Calculated properties

r²SCAN gives a (100) film of Pd2Zn5 (about 13 Å thick) an E_vac − E_F of 4.38 eV.
GGA-PBEsol predicts that the (11-20) surface of Sc3HfPd4 [R-3m] (11.6 Å film) has an E_vac − E_F of 3.67 eV.
GGA-PBEsol predicts that the (010) surface of Ta₄Pd [Fmmm, orthorhombic] (6.7 Å thick layer) has an E_vac − E_F of 4.75 eV.
N12 gives the (001) surface of AgIn₄ [I4/m, tetragonal] (9.8 Å thick layer) (remark: doubtful: the cells may differ in a second way, such as a distortion that only some of them made, so their differences needn't come from the stated change) an E_vac − E_F of 3.62 eV.
HSE predicts that a thin film exposing the (101̄0) face of Pd₂AuCuSn₄ (approximately 11 Å thick, with Pb on the outermost Sn sites) has an E_vac − E_F of 3.87 eV.
HISS predicts that the (111) surface of CaTl₃ [Pm3̄m, cubic] (22.0 Å thick layer) has an E_vac − E_F of 3.64 eV.
GGA-PBEsol predicts that the (10-10) surface of YAuIn [P-62m] (19.8 Å film) has an E_vac − E_F of 3.61 eV.
HSE predicts that the (100) surface of Sc₃BiTe₂ [I4/mmm, tetragonal] (8.3 Å thick layer) has an E_vac − E_F of 3.49 eV.
r²SCAN gives the (0001) surface of IrZn2Ge [P63/mmc] (16.4 Å film) an E_vac − E_F of 3.85 eV.
HSE predicts that a (100) film of Hf4Fe (about 12 Å thick) (remark: doubtful) has an E_vac − E_F of 3.59 eV.
EV93 predicts that the (001) surface of PdIn₄ [P4/nbm, tetragonal] (5.8 Å thick layer) (remark: doubtful: the k-mesh, or the interpolation on it, may be too coarse) has an E_vac − E_F of 3.55 eV.
GGA-PBEsol gives the (110) surface of Zn₃Al [P4/mmm, tetragonal] (5.9 Å thick layer) an E_vac − E_F of 4.47 eV.
HSE gives the (311) surface of L12 TaCo₃ [Pm3̄m, cubic] (4.3 Å thick layer) (remark: doubtful) an E_vac − E_F of 4.38 eV.
r²SCAN gives the (010) surface of Zr₈CN₂ [C2/m, monoclinic] (7.7 Å thick layer) an E_vac − E_F of 3.04 eV.
GGA-PBEsol gives the (001) surface of CaNi₄Si₂ [P4₂/mnm, tetragonal] (5.4 Å thick layer) an E_vac − E_F of 3.97 eV.
r²SCAN gives the (001) surface of Y₂Al₃Si₂ [C2/m, monoclinic] (19.3 Å thick layer) an E_vac − E_F of 3.75 eV.
HSE03 predicts that the (100) surface of SrCuZnGe₂ [P4/nmm, tetragonal] (4.3 Å thick layer) (remark: doubtful) has an E_vac − E_F of 3.65 eV.
GGA-PBEsol gives a thin film exposing the (100) face of CaPd₂Sn (ca. 8 Å thick, in the ordered crystal's own setting, outermost Sn sites occupied by Pb) an E_vac − E_F of 3.42 eV.
DFT-LDA gives the (010) surface of Rb₄Hg₂O [C2/m, monoclinic] (10.6 Å thick layer) an E_vac − E_F of 2.27 eV.
HSE gives the (110) surface of Y2NiZn [Fm-3m] (12.1 Å film) an E_vac − E_F of 3.36 eV.
DFT-LDA gives the (110) surface of MgFeIr₂ [Fm3̄m, cubic] (8.5 Å thick layer) an E_vac − E_F of 4.42 eV.
r²SCAN gives the (001) surface of ScGe₃ [Cmcm, orthorhombic] (3.8 Å thick layer) an E_vac − E_F of 4.21 eV.
r²SCAN gives the (100) surface of ZrInTe [I4/mmm, tetragonal] (4.0 Å thick layer) an E_vac − E_F of 4.24 eV.
r²SCAN gives a thin film exposing the (101̄1) face of Ta₂W₃Mo₂ (ca. 11 Å thick, in the ordered crystal's own setting, outermost Ta sites occupied by Al) an E_vac − E_F of 4.37 eV.
SOGGA gives the (010) surface of Ba₅ZnIn₂ [Pbam, orthorhombic] (7.1 Å thick layer) an E_vac − E_F of 2.16 eV.
GGA-PBEsol gives the (101̄0) surface of La₃FeAl₃Si₂ [P6̄2m, hexagonal] (12.2 Å thick layer) an E_vac − E_F of 2.98 eV.
HSE predicts that a (110) film of Nb5Pd4As4 (about 7 Å thick, with Ni for the outermost Pd) has an E_vac − E_F of 4.18 eV.
r²SCAN gives the (101̄0) surface of ScAuSn [P6₃mc, hexagonal] (7.8 Å thick layer) an E_vac − E_F of 4.47 eV.
GGA-PBEsol gives the (100) surface of SrNi₂Si [Pmmn, orthorhombic] (7.9 Å thick layer) an E_vac − E_F of 3.42 eV.
vdW-DF2 predicts that the (0001) surface of Ti₂Ni₂Zn₃ [R3̄m, rhombohedral] (12.4 Å thick layer) has an E_vac − E_F of 4.63 eV.
optB88-vdW predicts that the (100) surface of WSi₂C₃ [Imm2, orthorhombic] (9.1 Å thick layer) has an E_vac − E_F of 5.00 eV.
HSE gives the (001) surface of Ti₂Ta₂C₃ [C2/m, monoclinic] (15.5 Å thick layer) an E_vac − E_F of 3.26 eV.